{"formula": "Ba2SrIn2O6", "sg": "I4/mmm", "case": "(103) surface, ending in Ba over O, from the bulk band edges", "xc": "HSE06 hybrid DFT", "electron affinity [eV]": 1.62}
{"formula": "BaLaCuS3", "sg": "Pnma, orthorhombic", "case": "(001) surface, Cu termination above S, from the bulk band edges", "xc": "HSE06 hybrid DFT", "ionization potential [eV]": 5.47}
{"formula": "Ti3SiN", "sg": "Cmcm, orthorhombic", "case": "(130) surface, Si termination above Ti", "xc": "r2SCAN meta-GGA", "outer atoms move out from slab middle (Si) [Å]": 0.12}
{"formula": "BaHf2O5", "sg": "C2/m, monoclinic", "case": "O vacancy, site 4i at 0.3 0 0.62", "xc": "r²SCAN with HSE06 band edges", "remark": "further charges may be stable", "transition level above valence band (+2/+1) [eV]": 3.46, "transition level below conduction band (+2/+1) [eV]": 1.65, "transition level above valence band (+1/0) [eV]": 4.37, "transition level below conduction band (+1/0) [eV]": 0.74}